association complex formed by Pt(CH$_{3}$)$_{2}$(CO)$_{2}$ and AlH$_{3}$ in the gas phase before they exchange ligands to yield PtH(CH$_{3}$)(CO)$_{2}$ and AlH$_{2}$(CH$_{3}$), spin multiplicity 1 by PBE0-D3(BJ)//ωB97X-D3(BJ) (remark: not checked against measurements) -> ΔH_298 with respect to the isolated reactants -48.5 kJ mol⁻¹
scission of surface-bound Co(PF$_{3}$)$_{3}$ into surface-bound Co(PF$_{3}$)$_{2}$ and PF$_{3}$ on Co(0001) by rev-vdW-DF2 (remark: this method puts whole depositions too far uphill; a bond is so stretched that an adsorbate may be little more than its pieces; a ligand is bound by another atom than usual) -> reaction energy E$_{rxn}$, non-interacting separate adsorbates -0.19 eV
Pb adatom on a free-standing 1T-SnS$_{2}$ monolayer with a nearest-neighbour S divacancy across the layer, one vacancy in the top and one in the bottom face, in its most strongly bound position by r2SCAN+rVV10 -> atomic moment of lead by Hirshfeld analysis 0.00 Bohr magnetons, total magnetisation 0.0 Bohr magnetons
non-crystalline In-Ga oxide of metal composition In:Ga = 2:1, Ga atom (neighbours O at 1.87, 1.89, 1.90 and 1.93 Å; H at 1.86 Å; nearest metal In at 3.12 Å; 1.86 Å from the defect) at an O vacancy holding one H (charge -1; as H on metal; the missing O was bonded to 2 In and 1 Ga; nearest metals Ga at 1.9 Å, In at 2.1 Å, In at 2.3 Å, In at 3.2 Å and Ga at 3.3 Å) by LAK ΔSCF on r2SCAN geometries (remark: not checked against measurements; a learned potential made the glass; metals trap two of the electrons, and in HSE06 such forms are almost never as stable as charge +1; without the cell's charged background, about 0.2 eV higher per unit of positive charge) -> Ga 2p core-level binding energy shift relative to the Ga average in the defect-free film -0.08 eV